First-principles data

| Compound | Theory | Remark | Ea from the adsorbed reactant [eV] | Saddle-point energy with respect to the gaseous reactant [eV] |
|---|---|---|---|---|
| bond-breaking step that turns adsorbed CH₃CHCHC(CH₃)O into adsorbed CH₃CCHC(CH₃)O plus hydrogen adatom on Co/Si-terminated CoSi(100) | RPBE//rev-vdW-DF2 | the top lies below the separated reactants or products | 0.75 | 0.07 |
| bond-breaking step that turns adsorbed N(CH₃)₃ into adsorbed CH₃N(CH₂)CH₃ plus hydrogen adatom on Al/Ni-terminated NiAl(110) | RPBE//rev-vdW-DF2 | - | 1.51 | 1.36 |